DFT results

Formula  Space group  Case  Theory  Result
Sc₂AlN₃  P3̄m1, #164  (101̄0) face, d_slab = 5.4 Å  GGA-PBE  calculated E_gap 1.84 eV
AgInAsI  R3m, #160  (112̄0) face, d_slab = 6.5 Å  GGA-PBE  calculated E_gap 1.00 eV
TaW₂Mo₂  Fmm2, #42  -  PET-OMAD-S (machine-learned potential)  volume per atom 15.9 Å3/atom
Hf₂CN  P4/mmm, #123  -  revTPSS  density of states N(E) averaged over approximately EF ± 0.4 eV 0.211 states/eV per atom